Simulation summary

compound  case  functional  remark  result
Cu₆Sn₅(001)/PtSe₂(0001) interface  -  r2SCAN+rVV10  -  ideal work of separation (W_sep) 0.77 J/m²; shortest interatomic distance across the interface 2.31 Å; contact potential difference -0.47 eV
CuInS₂(110) with an InGaP₂(100) [zincblende (110)] overlayer  -  r2SCAN+rVV10  not checked against measurements  ΔE_v (film relative to the substrate) -0.23 eV; ΔE_c (film relative to the substrate) 0.80 eV
TeO₂(110)/Fe(110) interface  -  r2SCAN+rVV10  an idealized interface; this method failed its lab check  inverse interfacial capacitance density in the optical limit -0.2 m²/F; clamped-ion equivalent oxide thickness change ΔEOT -0.1 Å
InN(112̄0)/NbBO₄(100) interface  -  r2SCAN+rVV10  -  ideal work of separation (W_sep) 1.07 J/m²; shortest interatomic distance across the interface 2.09 Å; dipole-induced potential shift at the interface -0.87 eV
Ca₂Ge(011)/Ba₃SiO₅(112) interface  -  r2SCAN+rVV10  -  ideal work of separation (W_sep) 1.59 J/m²; shortest interatomic distance across the interface 2.26 Å; dipole-induced potential shift at the interface 3.26 eV
P-3m1 BaMg2P2(10-11) on C2/c SrSiO3(11-1)  -  r2SCAN+rVV10  -  ideal work of separation (W_sep) 0.56 J/m²; shortest interatomic distance across the interface 1.92 Å; dipole-induced potential shift at the interface 0.24 eV
Pbca HfO2(010) on Pnma BeAl2O4(101)  -  r2SCAN+rVV10 with HSE06 band edges  -  ΔE_v (film relative to the substrate) 0.22 eV; ΔE_c (film relative to the substrate) -2.18 eV
Bi substituting for Si at the C54-TiSi₂(311)/Si(111) interface  0.43·10¹⁴ at./cm²  r2SCAN  the contact is strongly strained; an idealized interface; this method failed its lab check  segregation energy from bulk Si -1.11 eV; segregation energy from bulk C54-TiSi₂ -1.29 eV
CaGeN₂(001)/MgAl₂O₄(100) interface  -  r2SCAN+rVV10  -  shortest interatomic distance across the interface 1.85 Å
Th(100)/LiC(011) interface  -  r2SCAN+rVV10  this method failed a lab check: work of separation  ideal work of separation (W_sep) 1.27 J/m²
Cu₂CdSiS₄(010) with an Ag₂ZnSnS₄(110) overlayer  -  r2SCAN+rVV10 with HSE06 band edges  -  ΔE_v (film relative to the substrate) -0.33 eV; ΔE_c (film relative to the substrate) -1.36 eV
tetragonal ZrO₂(100) with a CuBSe₂(101) overlayer  -  r2SCAN+rVV10 with HSE06 band edges  -  ΔE_v (film relative to the substrate) 2.96 eV; ΔE_c (film relative to the substrate) -0.39 eV
Sn on 6H-SiC(000-1)  -  r2SCAN  -  interfacial energy 1.67 J/m²
Pnma PtGe(001) on Pbam Ti9Se2(100)  -  r2SCAN+rVV10  -  ideal work of separation (W_sep) 3.79 J/m²; shortest interatomic distance across the interface 2.50 Å; contact potential difference 0.87 eV
ZrO₂ covered by crystalline Ti₃WC₄, with 4.5 interfacial O atoms per nm²  -  r2SCAN  a learned potential made the glass; this method failed its lab check  effective work function of the metal on the dielectric 3.827 eV
ScGa/Si(111) interface  -  r2SCAN  -  interfacial energy 0.36 J/m²